a-SiO2 surface at a coverage of 4.1 OH/nm², band of the N-C stretch of CH3 bonded to N (mixed with the N-C stretch of CH2 bonded to C and N; one mode per cell) at the reacting site before the step O-H* + (O)2Hf(NEtMe)2* → (O)3Hf(NEtMe)* + HNEtMe (earlier: Hf(NEtMe)4 binds at O-H and loses NEtMe as HNEtMe, then the grafted group loses NEtMe as HNEtMe to another O-H), 1.5 nm² cell by rev-vdW-DF2 (remark: such values missed their lab check in r2SCAN+rVV10; one small patch, and a learned potential made the glass) => harmonic normal-mode frequency 1118 cm⁻¹
B-Nb2O5 (C2/c), interstitial W (W_i) by r²SCAN with HSE06 band edges (remark: a lower state may be missing; spin-orbit coupling matters here, and is left out; less sure for a partly filled d or f shell; the host's gap is unsure) => (0/2+) transition level above the valence band 3.38 eV, (0/2+) transition level below the conduction band 0.68 eV